Simulation summary

[r²SCAN ΔSCF on r²SCAN+rVV10 geometries] amorphous SiO2 with 4.1 OH groups/nm², O atom (bonded to C and Ti, and to Si of the surface) of intact adsorbed Ti(OMe)4, coverage 0.69 per nm² (remark: not checked against measurements; one small patch, and a learned potential made the glass; the surface is metastable, as it has a lower form): core-level O 1s binding-energy shift (relative to O bonded to C and Ti in gaseous Ti(OMe)4) = 1.55 eV, initial-state part of the O 1s shift (relative to O bonded to C and Ti in gaseous Ti(OMe)4) = 1.83 eV, final-state (screening) part of the O 1s shift (relative to O bonded to C and Ti in gaseous Ti(OMe)4) = -0.28 eV
[RPBE on r²SCAN+rVV10 geometries] one Al adatom on free-standing monolayer h-BN with a four-atom hole (one N and its three neighbours) whose 6 rim atoms each carry one H (remark: the same calculation in r2SCAN+rVV10 missed its lab check): binding strength at the deepest site, measured from the isolated atom (positive if bound) = 0.12 eV, penetration transition-state energy vs. free atom = 1.01 eV, energy change from an adatom on the pristine sheet to the most stable site = -0.16 eV, E_TS for penetration vs. adatom on the pristine sheet = 0.97 eV
[r²SCAN ΔSCF on r²SCAN+rVV10 geometries] bare amorphous InGaZnO4 substrate, surface O atom (bonded to H, Ga and In; level with the adsorbate-free surface's top heavy atom) beside reacted HCOOH (split into CHO2 (on In and Zn) and H (on O)), coverage 0.86 per nm² (remark: its lab check passed, but had no case like this; one small patch, and a learned potential made the glass; other products may be lower): O 1s XPS peak position on a binding-energy scale zeroed at the adsorbate-free surface's vacuum level and calibrated with one measured line = 538.67 eV, O 1s BE shift from the substrate signal = 2.64 eV, initial-state term of ΔE_B(O 1s) relative to the substrate line = 1.43 eV, final-state contribution to the O 1s core-level shift relative to the substrate peak = 1.21 eV
[PBE0-D3(BJ)//ωB97X-D3(BJ) (ωB97X-V for some structures)] the gas-phase reaction MoO2Br2 + Si(NH2)4 → MoO(NHSi(NH2)3)(OH)Br2, second reactant: a molecular model of an amino group; surface modeled: silicon nitride (remark: not checked against measurements; another of the model's groups binds in the highest saddle, which may lie too low): enthalpy of activation at 298 K (singlet pathway, from separated reactants) = 44.4 kJ mol⁻¹
[RPBE] regular Si-O bond near the a-La2O3/a-SiO2 interface, 2.7 Å into the amorphous SiO2 from interface 1, total charge 0, reaction: Si-O + a free H atom → Si• + H-O (remark: one path at one site in one model; an end point may not be fully relaxed; may include a change elsewhere in the stack; the path dips below its start; not checked against measurements): energy of the initial state relative to the neutral site alone and a free H atom = 0.44 eV
[r²SCAN with HSE06 band edges] cubic boron phosphide, Sn_B, in the growth that favours it most, with chemical potentials relative to the elements of 0 eV for Sn and -0.86 eV for B (remark: not converged with the cell's size; not checked against measurements): formation energy E_f of the defect with charge +1 for a Fermi level at the top of the valence band = 3.14 eV, defect formation energy E^f for a mid-gap Fermi level = 4.12 eV
[rev-vdW-DF2 on r²SCAN+rVV10 geometries] one Ti atom on free-standing monolayer h-BN with a single N vacancy (remark: the same calculation in r2SCAN+rVV10 missed its lab check): penetration transition-state energy vs. free atom = -1.37 eV, E_TS for penetration vs. adatom on the pristine sheet = -0.46 eV
[PBEsol] Si substituting for Ru at the coincidence interface of RuAl(110) with N-terminated TiN(111), one solute atom per 1.64 nm², matched at 13:21 surface cells, rotated by 11.3°, TiN strained by 1.7% and -1.2% (remark: the same calculation in r2SCAN missed its lab check; an idealized interface, with no sites tried inside the TiN): ΔW_sep per solute atom (Rice-Wang), solute on the RuAl fracture surface, negative for embrittlement = -0.18 eV